| Crystal | Symmetry | System | Theory | Remark | Result | experiment |
|---|---|---|---|---|---|---|
| LiSbTe₂ | P4̄2₁m | (100) slab, 14.6 Å thin film | rev-vdW-DF2 | - | CBM depth below vacuum 4.5 eV | - |
| Al₆CoRh | P6̄m2 | silicon at the aluminum position (next to 3 Rh), sublattice concentration 1/24 | DFT (PBE) | - | ΔE_sub 0.7 eV | - |
| zinc-blende hafnium nitride | - | - | DFT (PBEsol) | - | unit-cell parameter a 4.862 Å | - |
| Al₂Ga₂O₈Si | C2/m | neutral vacancy on the aluminum sublattice, 26-atom supercell | r2SCAN meta-GGA | - | computed largest Eg near the Fermi energy 3.542 eV; computed ε(lowest unoccupied) − ε(highest occupied) 0.000 eV | - |
| ZrCl3 | P63/mcm | Ti substituting for Zr, 25% Ti | PBE+D3(BJ) | doubtful | DOS near EF (about ±0.4 eV) 0.293 states/eV per atom; spin polarization P close to the Fermi level 47.81 %; total spin moment per cell 0.667 Bohr magnetons; maximum atom-resolved spin moment 0.601 Bohr magnetons | - |
| beta-lanthanum | - | (001) slab, 10.3 Å thin film | r2SCAN meta-GGA | - | DOS near EF (about ±0.2 eV) 1.892 states/eV per atom | - |
| Ge₆Pb₂Si₃Sn | P31m | - | DFT-LDA | doubtful: it includes the strain energy of another functional's geometry | ΔEf 0.2 eV per atom | - |
| indium monoselenide (InSe) | Pnnm | - | PET-MAD-S 1.6+D3(BJ) (machine-learned potential) | - | highest zone-center phonon frequency of the computed cell 237.2 cm^-1 | - |
| In | Fm-3m | (110) surface, 9.8 Å film | r2SCAN+D4 | - | surface energy 0.5 J/m2 | In (I4/mmm): mean surface energy 0.674 J/m² (high temperature, near melting point) |
| tetragonal hafnium oxide | - | neutral vacancy on the hafnium sublattice, 48-atom supercell | r2SCAN+D3(BJ)-ATM | - | computed largest Eg near the Fermi energy 3.987 eV; computed ε(lowest unoccupied) − ε(highest occupied) 0.655 eV | undoped HfO2 (monoclinic, P21/c): band gap 6.0 eV (approximate) |
| MgCdTe2 | P3m1 | Sb substituting for Mg, 1 in 9 | DFT-LDA | doubtful: the moment doesn't fit the electron count, so bands are partly filled on this k-mesh | total spin moment per cell 0.500 Bohr magnetons; maximum atom-resolved spin moment 0.215 Bohr magnetons | - |
| C54 titanium disilicide | - | (001) slab, 10.7 Å thin film | MACE-MPA-0 (machine-learned potential) | - | surface energy 1.8 J/m2 | - |